Calculated properties

[DFT-r2SCAN] ordered YRh₂Sn₀.₅Ge₁.₅ (P-4m2, no. 115): n(Y 4d) per atom summed over filled states = 1.9, occupied Y 4d band centre relative to E_F = -2.56 eV, n(Rh 4d) per atom summed over filled states = 8.4, occupied Rh 4d band centre relative to E_F = -2.80 eV, n(Sn 5s) per atom summed over filled states = 1.3, occupied Sn 5s band centre relative to E_F = -8.30 eV
[DFT-r2SCAN] NaHoS₂ (R-3m, no. 166): n(Ho 5d) per atom summed over filled states = 1.8, n(S 3p) per atom summed over filled states = 4.9, DOS-weighted average of E − E_VBM over occupied S 3p states = -1.58 eV
[DFT-r2SCAN] Y₂NiGe₂ (C2/m, no. 12): n(Ge 4p) per atom summed over filled states = 3.1, occupied Ge 4p band centre relative to E_F = -2.78 eV
[DFT-r2SCAN] SrGa₂Si₂ (P-3m1, no. 164): n(Ga 4s) per atom summed over filled states = 1.1, occupied Ga 4s band centre relative to E_F = -7.15 eV, n(Ga 4p) per atom summed over filled states = 2.0, occupied Ga 4p band centre relative to E_F = -4.24 eV, n(Si 3p) per atom summed over filled states = 3.3, occupied Si 3p band centre relative to E_F = -2.77 eV
[DFT-r2SCAN] Sc₄GeC₂As (P-6m2, no. 187): n(Sc 3d) per atom summed over filled states = 1.7, n(Ge 4s) per atom summed over filled states = 1.6, occupied Ge 4s band centre relative to E_F = -7.90 eV, n(Ge 4p) per atom summed over filled states = 2.9, occupied Ge 4p band centre relative to E_F = -1.92 eV, n(C 2p) per atom summed over filled states = 3.5
[r²SCAN+rVV10] C2H16B9N (P21): n(N 2p) per atom summed over filled states = 3.6, DOS-weighted average of E − E_VBM over occupied N 2p states = -6.08 eV
[r²SCAN+rVV10] Sr₃InBi₃ (Pnma, no. 62): n(In 5s) per atom summed over filled states = 1.2, occupied In 5s band centre relative to E_F = -5.97 eV, n(In 5p) per atom summed over filled states = 2.0, n(Bi 6s) per atom summed over filled states = 1.8, occupied Bi 6s band centre relative to E_F = -10.57 eV, n(Bi 6p) per atom summed over filled states = 4.4
[DFT-r2SCAN] LaPd₂P₂ (P4/nmm, no. 129): n(P 3p) per atom summed over filled states = 3.6, occupied P 3p band centre relative to E_F = -4.01 eV